First-principles data

DFT-r2SCAN predicts that the (103) facet of Ca3Ga4 in Immm (Ca termination above Ga) has a vacuum work function of 2.9 eV.
r2SCAN+rVV10 predicts that a randomly mixed alloy of CdSTe (Te content 90%) in P63mc has an alloy mixing energy E_mix of 9.4 meV/atom, an alloy interaction parameter of 0.209 eV per shared site, a calculated density of 5.71 g cm⁻³ and an excess volume over the linear Vegard interpolation between end members of -0.2 %.
DFT-HSE06 gives a Nb vacancy defect (VNb) in ZnZrNb2O8 in P2 (Wyckoff position 1d (0.5, 0.89, 0.5)) (remark: further charges may be stable) a trap level Et − Ev (3+/0) of 1.00 eV, a trap depth Ec − Et (3+/0) of 3.86 eV, a trap level Et − Ev (0/-) of 1.94 eV, a trap depth Ec − Et (0/-) of 2.91 eV, a trap level Et − Ev (-/5-) of 2.30 eV and a trap depth Ec − Et (-/5-) of 2.56 eV.
DFT-r2SCAN predicts that the (10-14) facet of ilmenite-type lithium niobate in R-3 (O termination above 2 O) has a surface energy σ of 0.6 J/m^2.
r2SCAN+U gives SnVO2 in C2/m a shortest V–O bond length of 2.02 Å and a shortest Sn–O bond length of 2.29 Å.
r2SCAN+rVV10 predicts that the (111) facet of inverse perovskite La3InO (a half-occupied layer of O termination above La3In) has a vacuum work function of 3.3 eV.
DFT-HSE06 predicts that a randomly mixed alloy of Sr0.667Ca0.333Ta2O6 in Pnma has a computed Eg (with SOC) of 4.93 eV and a computed bandgap bowing coefficient b of 0.01 eV.
DFT-r2SCAN gives In on Ga's site next to Sn on Ga's site in wurtzite GaN in P63mc a binding energy Eb ((In_{Ga}–Sn_{Ga})^{+} from In_{Ga}^{0} + Sn_{Ga}^{+}, positive = bound) of -0.03 eV.
r2SCAN with HSE06 band edges predicts that an O interstitial (O_{i}) in Ba3(VO)2(PO4)4 in P-1 (reservoirs: phases into which the host would decompose) has an E_form (EF at midgap) of 2.73 eV.
DFT-r2SCAN gives the (111) facet of BaZn13 in Fm-3c (a half-occupied layer of Ba termination above 3 Zn) a vacuum work function of 3.4 eV.
DFT-r2SCAN gives the (110) facet of Cr2ZrTaO8 in Cmmm (2 O termination above 2 Cr) a vacuum work function of 6.0 eV.
DFT-r2SCAN predicts that the (10-12) facet of CuAuGa2O4 in P-6m2 (a half-occupied layer of O termination above AuO, from the bulk band edges) has an electron affinity χ of 5.2 eV.
r2SCAN with HSE06 band edges predicts that a Tb dopant on a Mg site (TbMg) in MgBeO2 in Pna21 (remark: further charges may be stable) has a zero-phonon line for hole capture in charge state 0 of 5.92 eV, a Franck–Condon shift for hole capture at charge 0 of 1.44 eV, a mean energy of the phonons coupled to hole capture by a centre of charge 0 of 74 meV, a lower bound on the HR factor for hole capture at charge 0 of 19.6, a classical hole capture barrier (q = 0) of 3.48 eV and a vertical emission energy for radiative hole capture by the 0 state of 4.48 eV.
DFT-HSE06 predicts that a Nb dopant on a Ti site (NbTi) in lithium niobate-type magnesium titanate has a trap level Et − Ev (+/0) of 4.40 eV and a trap depth Ec − Et (+/0) of 0.71 eV.
DFT-r2SCAN predicts that a neutral O vacancy defect (VO) in MgRu2O6 in P42/mnm (Wyckoff position 8j (0.3, 0.3, 0.33), O-rich limit) has a defect formation energy of 3.0 eV.
CCSD(T) embedded in RPA+ predicts that vacancy-mediated C diffusion on the O sublattice in rutile titanium dioxide (charge state 0) (remark: The test that the top is a first-order saddle didn't settle; In earlier runs, with structures that HSE06 relaxed itself, its barrier was 1.49 eV, so r2SCAN's may not suit this or the later methods; this method missed its lab check) has an energy barrier for migration in three dimensions of 1.61 eV.
PBE0 gives Ga on Al's site next to a vacancy of Al in wurtzite AlN in P63mc (remark: Ga_Al–v_Al can rearrange into a lower defect) a trap level Et − Ev (+/0) of 1.42 eV, a trap level Et − Ev (0/-) of 2.36 eV, a trap level Et − Ev (-/2-) of 2.79 eV and a trap level Et − Ev (2-/3-) of 3.24 eV.
DFT-HSE06 gives the (010) facet of Sn2OF2 in C2/m (Sn termination above 2 F, from the bulk band edges) an ionization energy of 5.9 eV.
DFT-HSE06 gives S on Sb's site in Sb4Se3S3 in Pmc21 (site 2b at 0.5 0.21 0.62) (remark: further charges may be stable) a trap level Et − Ev (+/-) of 0.71 eV and a trap depth Ec − Et (+/-) of 0.79 eV.
r2SCAN with HSE06 band edges gives H in an interstitial position (H_{i}) in CaSc2TiO6 in R3 a trap level Et − Ev (+/0) of 4.10 eV, a trap depth Ec − Et (+/0) of 1.11 eV, a trap level Et − Ev (0/-) of 4.24 eV and a trap depth Ec − Et (0/-) of 0.97 eV.
r2SCAN with HSE06 band edges gives interstitial Br in Ba2(BO3)Br in P-3m1 (in the growth that favours it most) (remark: further charges may be stable) a defect formation energy at the valence band maximum (q = +1) of 1.83 eV, a defect formation energy at the valence band maximum (q = 0) of 1.07 eV and a defect formation energy at the valence band maximum (q = -1) of 1.92 eV.
DFT-r2SCAN predicts that the (110) facet of cubic Laves phase ZrMo2 (Mo termination above ZrMo and, on the other side, ZrMo termination above Mo) has an avg. surface energy γs of 2.80 J/m^2 and a mean tensile surface stress averaged over in-plane directions of 2.1 N/m.
DFT-r2SCAN gives the dilute limit of Pd doping in ZrSn2 in Fddd (remark: it replaces Sn) an E_sol at the solubility limit of 1.77 eV and a solute-induced volume change of -3.9 Å³ per solute atom.
DFT-HSE06 gives antisite F on the Te sublattice (FTe) in SrCuTeF in P4/nmm a trap level Et − Ev (+/-) of 0.90 eV, a trap depth Ec − Et (+/-) of 1.65 eV, a trap level Et − Ev (-/2-) of 2.40 eV, a trap depth Ec − Et (-/2-) of 0.14 eV, a trap level Et − Ev (2-/3-) of 2.48 eV and a trap depth Ec − Et (2-/3-) of 0.06 eV.